Within rev-vdW-DF2, a 2D form of Pt<sub>3</sub>Te<sub>2</sub> [#139] (2L) is found to have a workfunction of 3.44 eV.
Within PBE, the FePtSi<sub>4</sub> (11-20) surface [#166] (d<sub>slab</sub> = 7.6 Å) (remark: doubtful) is found to have a workfunction of 4.80 eV.
The (001) facet of indium bismuthide (InBi) [#129] (d<sub>slab</sub> = 14.6 Å) was studied in PW91, where its workfunction equals 4.36 eV.
In experiments on MoSi2 (I4/mmm), the work function is 4.5 eV (approximate mid-value of reported values). Within PBE, the C11b molybdenum disilicide (001) surface (d<sub>slab</sub> = 3.9 Å) is found to have a workfunction of 4.42 eV.
The (100) surface of YScPb [I4/mmm] (6.7 Å film) was studied in r2SCAN, where its workfunction equals 3.50 eV.
the ordered NbAs<sub>0.5</sub>P<sub>0.5</sub> (010) surface [#44] (d<sub>slab</sub> = 5.1 Å) was studied in PBEsol, where its workfunction equals 4.46 eV.
The (001) surface of FeB-type MnB [Pnma] (6.1 Å film) was studied in rev-vdW-DF2, where its workfunction equals 5.05 eV.
The (010) surface of Mo4Ag [Fmmm] (8.8 Å film) was studied in PBE, where its workfunction equals 4.45 eV.